gas-phase reaction BCl2(OiPr) → BHCl2 + Me2CO / CCSD(T)//PBE0-D3(BJ) (remark: not checked against measurements) / reaction enthalpy at 298 K 189.4 kJ/mol
gas-phase reaction Al(CH3CH(CH2)CH3)2(MeCp) → Al(CH3CH(CH2)CH3)2 + MeCp / r2SCAN-D4//PBE0-D3(BJ) (remark: not checked against measurements) / reaction enthalpy at 298 K 313.5 kJ/mol
gas-phase reaction Y(iPr-fmd)3 + NH3 → Y(NH2)(iPr-fmd)2 + HiPr-fmd, iPr-fmd: N,N'-diisopropylformamidinato / ωB97M-V//PBE0-D3(BJ) (remark: not checked against measurements) / reaction enthalpy at 298 K 128.1 kJ/mol / Δ_rG (298 K, 1 bar) 100 kJ/mol / Δ_rG (500 K, 1 bar) 79 kJ/mol / Δ_rG (700 K, 1 bar) 56 kJ/mol
gas-phase silylation reaction Si(CH3)4 + SiH4 → CH3Si(CH3)2SiH3 + CH4 / ωB97M-V//ωB97X-D3(BJ) (remark: not checked against measurements) / enthalpy of reaction at 298 K 10.8 kJ/mol / reaction free energy ΔG at 100 °C and 1 bar 4.3 kJ/mol / reaction free energy ΔG at 200 °C and 1 bar 2.9 kJ/mol / reaction free energy ΔG at 300 °C and 1 bar 1.6 kJ/mol / reaction free energy ΔG at 400 °C and 1 bar 0.4 kJ/mol
O-transfer channel of the gas-phase Pt(CH3)2 + N2O reaction leading to PtO(CH3)2 + N2 / r2SCAN-D4//ωB97X-D3(BJ) (remark: the same calculation in ωB97M-V missed its lab check on transition metals' reaction enthalpies) / enthalpy of reaction at 298 K -79.3 kJ/mol
gas-phase silylation reaction SnCl2 + Si2H6 → Sn(SiH3)Cl + SiH3Cl / r2SCAN-D4//ωB97X-D3(BJ) (remark: not checked against measurements) / enthalpy of reaction at 298 K 52.3 kJ/mol
gas-phase protolysis Rh(EtCp)(CO)2 + HI → RhI(CO)2 + EtCpH, EtCpH: 1-ethylcyclopentadiene / PBE0-D3(BJ)//ωB97X-D3(BJ) (remark: the same calculation in ωB97M-V missed its lab check on transition metals' reaction enthalpies) / enthalpy of reaction at 298 K 65.8 kJ/mol
gas-phase reaction Al(MeCp)(CH3)2 → AlH(CH3)2 + cyclo[C(CH2)CHCHCHCH] / ωB97M-V//PBE0-D3(BJ) (remark: this method missed its lab check) / reaction enthalpy at 298 K 200.7 kJ/mol
gas-phase reaction MoO2Br2 + C6H5OH → MoO(OC6H5)(OH)Br2, second reactant: a molecular model of a phenolic hydroxyl; surface modeled: an oxidised carbon mask, or a resist / ωB97M-V//ωB97X-D3(BJ) (remark: not checked against measurements) / enthalpy of reaction at 298 K -17.9 kJ/mol / reaction free energy ΔG at 100 °C and 1 bar 47.8 kJ/mol / reaction free energy ΔG at 200 °C and 1 bar 66.5 kJ/mol / reaction free energy ΔG at 300 °C and 1 bar 85.0 kJ/mol / reaction free energy ΔG at 400 °C and 1 bar 103.5 kJ/mol
gas-phase reaction Al(C2H5)Cl2 → Al(CH2)Cl2 + CH3 / RPBE//PBE0-D3(BJ) (remark: not checked against measurements) / reaction enthalpy at 298 K 315.4 kJ/mol
gas-phase reaction Mo((CH3)3CN)2Cl2 → Mo((CH3)3CN)Cl2 + (CH3)3CN / ωB97M(2)//PBE0-D3(BJ) (remark: not checked against measurements; a species has a lower, rearranged form) / reaction enthalpy at 298 K 462.6 kJ/mol
gas-phase reaction Al(dmap)Cl2 → Al(CH3NCH2CH(CH3)O)Cl2 + CH3, dmap: 1-dimethylamino-2-propoxide / PBE0-D3(BJ) (remark: not checked against measurements) / reaction enthalpy at 298 K 316.2 kJ/mol / molar reaction entropy at 298 K, 1 bar 193 J/(mol K)